We ran DFT (r2SCAN) on Zr$_{2}$MoRu$_{3}$Si$_{3}$ in Amm2 (under uniaxial strain of -2% in the [100] direction) and found that its lattice constant a is 3.646 Å, its lattice constant b is 11.07 Å, its lattice constant c is 6.744 Å, its density is 8.123 g/cm³, its mean distance to the nearest neighbour is 2.527 Å and its shortest distance from Si to its first shell of neighbours is 2.377 Å.
We ran DFT (PBE) on AlB$_{5}$N$_{6}$ in P31m and found that its lattice constant a is 4.613 Å, its lattice constant c is 4.325 Å, its density is 3.439 g/cm³ and its mean distance to the nearest neighbour is 1.595 Å.
When Gd$_{2}$La$_{2}$Ni$_{3}$O$_{10}$ in I4/mmm is calculated with PBE+U, the lattice constant a is 3.834 Å and the lattice constant c is 27.72 Å.
We ran DFT (PBEsol) on CoZnO$_{2}$ in Cm and found that its lattice constant a is 5.469 Å, its lattice constant b is 3.183 Å, its lattice constant c is 5.552 Å, its density is 5.678 g/cm³, its mean distance to the nearest neighbour is 1.929 Å and its β of the conventional cell is 108.9 °.
We ran DFT (r2SCAN) on Ga$_{3}$N$_{2}$As in P3m1 and found that its lattice constant a is 3.439 Å, its lattice constant c is 8.652 Å, its density is 5.849 g/cm³, its mean distance to the nearest neighbour is 2.030 Å, its shortest distance from N to its first shell of neighbours is 1.945 Å and its longest distance from N to its first shell of neighbours is 2.064 Å.
When GaInAsSb in C2/m is calculated with DFT (PBEsol), the lattice constant a is 5.939 Å, the lattice constant b is 5.636 Å, the lattice constant c is 6.096 Å, the density is 7.051 g/cm³, the mean distance to the nearest neighbour is 2.818 Å and the β of the conventional cell is 118.4 °.
We ran DFT-LDA on Fe$_{3}$CoNi$_{8}$ in P2/m and found that its lattice constant a is 4.880 Å, its lattice constant b is 3.433 Å, its lattice constant c is 7.693 Å, its density is 9.423 g/cm³, its mean distance to the nearest neighbour is 2.424 Å and its β of the conventional cell is 107.9 °.
Measurements on BaO2 (I4/mmm) find a = 5.351 Å (tetragonal) and a density of 5.43 g/cm³ (tetragonal). When CaC2-type BaO$_{2}$ is calculated with DFT (PBEsol), the lattice constant a is 3.790 Å, the density is 5.755 g/cm³ and the mean distance to the nearest neighbour is 1.873 Å.
When IrNiCu$_{4}$Ga$_{4}$ in P4mm (under uniaxial strain of -0.75% in the [001] direction) is calculated with DFT (PBEsol), the lattice constant a is 3.049 Å, the lattice constant c is 13.79 Å, the density is 10.16 g/cm³, the mean distance to the nearest neighbour is 2.535 Å, the shortest distance from Ga to its first shell of neighbours is 2.496 Å and the longest distance from Ga to its first shell of neighbours is 3.049 Å.
When ScBi$_{2}$FeO$_{6}$ in R3 ((0001) biaxial strain, ε = -1%) is calculated with DFT (PBEsol) (remark: not the ground state), the lattice constant a is 5.584 Å, the lattice constant c is 14.20 Å, the density is 7.989 g/cm³, the mean distance to the nearest neighbour is 2.050 Å, the shortest distance from Fe to its first shell of neighbours is 1.945 Å and the longest distance from Fe to its first shell of neighbours is 2.131 Å.
When Pt$_{2}$Ni$_{3}$Cu$_{5}$ in C2/m (under uniaxial strain of -3% in the [100] direction) is calculated with DFT (PBE), the lattice constant a is 4.335 Å, the lattice constant b is 13.26 Å, the lattice constant c is 4.476 Å, the density is 11.94 g/cm³, the mean distance to the nearest neighbour is 2.528 Å and the shortest distance from Ni to its first shell of neighbours is 2.506 Å.
We ran DFT (r2SCAN) on ordered In$_{1.5}$Al$_{0.5}$BN$_{3}$ in Cm (2.5 GPa) and found that its lattice constant a is 12.02 Å, its lattice constant b is 3.139 Å, its lattice constant c is 7.214 Å, its density is 6.011 g/cm³, its mean distance to the nearest neighbour is 1.735 Å and its shortest distance from N to its first shell of neighbours is 1.488 Å.